We ran PBE0-D3(BJ)//ωB97X-D3(BJ) on gaseous Hf(SH)3 (name: tris(sulfanyl)hafnium) (remark: not checked against measurements) and found that its VIE is 7.33 eV, its adiabatic IE is 6.93 eV, its vertical electron affinity is 1.04 eV, its AEA (anion rearranges) is 3.43 eV and its VDE (rearranged anion) is 4.42 eV.

When the O-transfer step from adsorbed OOH to the W(110) surface, OOH* → OH* + O* is calculated with harmonic transition-state theory on rev-vdW-DF2 (remark: this method missed its lab check on barriers; the saddle is mainly another motion than the bond's breaking), the log10 of the forward rate constant in s⁻¹ at 200 °C is 12.2, the log10 of the forward rate constant in s⁻¹ at 300 °C is 12.2, the log10 of the forward rate constant in s⁻¹ at 400 °C is 12.2 and the log10 of the backward rate constant in site⁻¹ s⁻¹ at 300 °C and unit coverages is -34.3.

We ran rev-vdW-DF2 on O in place of one Mo atom 4.6 Å below the Si-terminated hexagonal MoSi2(10-11) surface (O relaxes off the site) (remark: this method missed its lab check on pure metals) and found that its reaction energy for substituting O for Mo, consuming H<sub>2</sub>O(g) and releasing H<sub>2</sub>(g) and Mo(s) is 3.02 eV.

When the gas-phase dissociative ionization e⁻ + InBr3(SMe2) → InBr3⁺ + Me2S + 2 e⁻ is calculated with r2SCAN-D4//ωB97X-D3(BJ) (remark: not checked against measurements), the minimum energy thermochemically required for the reaction at 0 K is 11.11 eV.

We ran harmonic transition-state theory on optB88-vdW//rev-vdW-DF2 on the dissociation of cyclo[CH(SiI<sub>3</sub>)CHCHCHCH]* into cyclo[CH(SiI<sub>2</sub>)CHCHCHCH]* and I* on the Si-terminated (011) surface of MnP-type RhSi (axes b < a < c) (remark: the same calculation in rev-vdW-DF2 missed its lab check on barriers; the barrier may be too low, as DFT didn't follow the whole path) and found that its log10 of the forward rate constant in s⁻¹ at 200 °C is 6.3, its log10 of the forward rate constant in s⁻¹ at 300 °C is 7.4, its log10 of the forward rate constant in s⁻¹ at 400 °C is 8.2, its log10 of the backward rate constant in site⁻¹ s⁻¹ at 300 °C and unit coverages is -10.0 and its log10 of the reactive uptake coefficient per gas-surface collision at T = 300 °C is 0.0.

When an F atom (bonded to Ti; one of 2 alike) of intact adsorbed TiF4 on bare (111)-oriented iridium surface (at a coverage of 0.98/nm²) is calculated with PBEsol ΔSCF on r2SCAN+rVV10 geometries (remark: its lab check passed, but had no case like this), the binding energy E<sub>b</sub> of the fluorine 1s level with respect to the Fermi energy after calibration to one experimental line is 683.33 eV.

We ran ωB97M-V//ωB97X-D3(BJ) on the gas-phase dissociative electron attachment e⁻ + Se(NMe2) → Se⁻ + NMe2 (remark: not checked against measurements) and found that its minimum energy thermochemically required for the reaction at 0 K is 0.47 eV.

We ran B3LYP-D4/C-PCM on the aqueous cleavage of the Al-O bond of Al(OH)2(H2O)-OSi(OH)3 (a cluster model of a silicate of Al) by Cl⁻ (3 further explicit waters, etchant at 1 mol/L, a path on which the metal first binds the new group) (remark: this method missed its lab check; the metal has fewer neighbors than in many solids, so may react far more easily than its film; the metal may hold too few waters; ωB97M-V's barriers on metals are below measured ones; forms with a further bridge, which can be much lower, were left out) and found that its G(top) − G(bottom) at 25 °C for the two points that set the ωB97M-V barrier is 64.6 kJ mol⁻¹.

We ran rev-vdW-DF2//r2SCAN+rVV10 on the reaction O-Zr(NMe2)3* + H2O + H2O → O-Zr(NMe2)2(OH)* + HNMe2 + H2O (co-reactant's ligand exchange; following O-H* + Zr(NMe2)4 → O-Zr(NMe2)3* + HNMe2; the grafted Zr is bonded to one O and one OH of the surface) on silanol-terminated SiO<sub>2</sub>(101) in the α-cristobalite structure, α<sub>OH</sub> = 4.9 OH/nm² (single silanols only) (1.63 nm² simulation cell) (remark: r2SCAN+rVV10 missed its lab check on barriers; a barrierless path may exist) and found that its surface reaction barrier from the adsorbed reactant, E<sub>act</sub> is 0.20 eV, its transition-state energy relative to the separated reactants is -0.92 eV, its E<sub>b</sub>,rev referenced to the adsorbed products is 0.58 eV and its overall activation energy, largest rise from any state to a later one, with desorption included is 0.93 eV.

When N_Si at the 90° Shockley partial in Si (elemental silicon) (Fd-3m, #227) (Burgers vector 1/6⟨112⟩, line along ⟨110⟩, glide plane (111), core structure: glide set, with the double-period reconstruction, one defect per 15.4 Å of line) is calculated with DFT (r2SCAN) (remark: not checked against measurements), the ε(+1/0) − E<sub>VBM</sub>,bulk at the core is 0.12 eV, the ε(0/-1) − E<sub>VBM</sub>,bulk at the core is 0.47 eV, the (+1/0) transition level above the bulk valence band maximum for the defect in bulk material is 0.14 eV and the (0/-1) transition level above the bulk valence band maximum for the defect in bulk material is 0.68 eV.

We ran r2SCAN+rVV10 on Sc dopant on the Hf site at the 180° (010) domain wall in orthorhombic Pca2_1 HfO<sub>2</sub> (opposite tetragonal-mode signs in the two domains, no polar-layer offset (locally Pbca), q = -1, defect at nonpolar parent coordinates (0, 0, 0), 53 Å² of DW per defect, DW motion with O crossing the cation plane) (remark: not checked against measurements; uncorrected for its images' field, which can attract the wall) and found that its barrier to the wall stepping through the defect in the more favorable direction is 0.895 eV, its E<sub>a</sub> for the wall step through the defect, harder direction is 0.904 eV, its highest overall energy barrier for domain-wall motion past the defect in the easier direction is 0.895 eV and its overall migration barrier of the domain wall past the defect in the harder direction is 0.904 eV.

We ran ωB97M-V//ωB97X-D3(BJ) on gaseous Ge(SiH3) (name: (silyl)germanium) and found that its ground state multiplicity M is 2.

When the Ca vacancy in the terminating Ca layer of I4/mmm Al<sub>4</sub>Ca(001) (unreconstructed, termination with the lowest surface energy) is calculated with DFT (PBEsol) (remark: the same calculation in r2SCAN missed its lab check on pure metals' adatoms; this ideal face wouldn't be stable in equilibrium), the migration barrier is 1.47 eV.

When the reaction Si(SiH<sub>3</sub>)<sub>2</sub>(OH)-SiH<sub>3</sub> + HF<sub>2</sub>⁻ (Si-Si cleavage, aqueous, Si cluster model) (with 2 extra explicit water molecules and 1 M etchant, via an associative route) is calculated with DLPNO-CCSD(T)/CBS//B3LYP-D4 plus ωB97M-V/SMD solvation (remark: this method missed its lab check), the Gibbs energy of activation at 25 °C taken as the largest increase from the reactants or any preceding minimum is 80.6 kJ mol⁻¹ and the base-10 logarithm of the per-bond Eyring rate in s⁻¹ at 25 °C and an etchant concentration of 1 mol L⁻¹ is -1.3.

When CH<sub>3</sub>CH<sub>2</sub>CH<sub>3</sub> adsorbed on the Ru(0001) surface is calculated with detailed balance with unit sticking on r2SCAN+rVV10//rev-vdW-DF2 (remark: the same calculation in rev-vdW-DF2 missed its lab check on binding energies), the common logarithm of the desorption rate coefficient k<sub>des</sub> in s⁻¹ at 200 °C is 9.7, the common logarithm of the desorption rate coefficient k<sub>des</sub> in s⁻¹ at 300 °C is 10.6 and the common logarithm of the desorption rate coefficient k<sub>des</sub> in s⁻¹ at 400 °C is 11.2.

We ran HISS on interstitial-type H defect near the boundary of non-crystalline Al<sub>2</sub>O<sub>3</sub> on non-crystalline InGa<sub>3</sub>Zn<sub>2</sub>O<sub>8</sub> (on the a-InGa<sub>3</sub>Zn<sub>2</sub>O<sub>8</sub> side, 3.0 Å from interface 2, bonds: 1 O at charge +1, 1 Ga and 1 In at charge -1) (remark: one site in one model; one charge is only metastable; the glass itself may hold the carrier; not converged with the cell's size; its depth differs with its charge; the same calculation in HSE06 missed its lab check) and found that its Fermi level above the amorphous InGa<sub>3</sub>Zn<sub>2</sub>O<sub>8</sub> VBM at which charge states +1 and -1 have equal formation energy is 4.43 eV.